Calculated properties

Sr<sub>2</sub>LaTaO<sub>6</sub> in C2/m, no. 12 / MACE-MPA-0 (machine-learned potential) / E<sub>form</sub>: -3.26 eV/atom
K<sub>2</sub>PdS<sub>2</sub> in Cmc2<sub>1</sub>, no. 36 / revTPSS (remark: doubtful: it includes the strain energy of another functional's geometry) / E<sub>form</sub>: -0.88 eV/atom
Ag<sub>8</sub>In<sub>3</sub>Bi in R3m, no. 160 / r²SCAN+SOC / E<sub>form</sub>: 0.05 eV/atom
Cd<sub>2</sub>Mg<sub>4</sub>S<sub>3</sub>Se<sub>3</sub> in P3m1, no. 156 / PBEsol / E<sub>form</sub>: -1.07 eV/atom
C2H8IN in C2/m / rVV10 / E<sub>form</sub>: -0.32 eV/atom
ordered CdSn<sub>0.5</sub>Ge<sub>0.5</sub>P<sub>1.5</sub>As<sub>0.5</sub> in Pm, no. 6 / OFR2 (remark: doubtful: it includes the strain energy of another functional's geometry) / E<sub>form</sub>: -0.05 eV/atom
CoRuF<sub>6</sub> in P312, no. 149 / PBEsol / E<sub>form</sub>: -1.70 eV/atom
MgRh5P in P4/mmm / r2SCAN / E<sub>form</sub>: -0.40 eV/atom
Nb<sub>3</sub>Mn<sub>2</sub>Pd in P4/mmm, no. 123 / OFR2 (remark: doubtful: it includes the strain energy of another functional's geometry) / E<sub>form</sub>: -0.15 eV/atom
HgPtF6 in R-3 / PBEsol / E<sub>form</sub>: -1.41 eV/atom
CuSeF in C2/m, no. 12 / rVV10 / E<sub>form</sub>: -0.73 eV/atom
Hf<sub>2</sub>Mo<sub>2</sub>TiO<sub>10</sub> in R3m, no. 160 / r2SCAN / E<sub>form</sub>: -2.95 eV/atom